Sr2ReRhO6 (R-3) by CHGNet 0.3.0 (machine-learned potential) (remark: without LO-TO splitting) -> top zone-centre optical mode 707 1/cm
ordered BiSbSe0.5Te2.5 (Cm), +1.5% shear deformation between [100] and [010] by r2SCAN+D3(BJ) -> calculated Eg (direct) 0.452 eV
Mo2NbVSe8 (Pmm2) by r2SCAN -> magnetization M 0.11 μ_B/atom
CoNi7B4 (Amm2), -1% [001] uniaxial strain by PBEsol -> density of states within about 0.4 eV of the Fermi energy 0.700 states/eV per atom, spin polarization P close to the Fermi level -7.16 %, largest atomic spin magnetic moment 0.503 μB, strain energy per atom 0.986 meV/atom, uniaxial stress (+ tensile, − compressive) -3.857 GPa
HfSn3S4Se4 (Pm) by r2SCAN+rVV10 -> average of the 6 shortest interatomic distances from the Hf site 2.622 Å
Na2Hg2CaBi2 (R-3m), (0001) in-plane biaxial strain of +1% by PBEsol -> density of states within about 0.2 eV of the Fermi energy 0.334 states/eV per atom, strain energy per atom 1.197 meV/atom, mean in-plane stress σ∥ (positive = tensile) 0.685 GPa
V3Rh3Co2 (Immm), at 4 GPa by PBEsol -> first-shell Co bond distance (max.) 2.566 Å, dilatation ΔV/V -1.491 %
CoNi3Cu4 (P4mm) by PBEsol -> cell volume per atom 10.9 Å³ per atom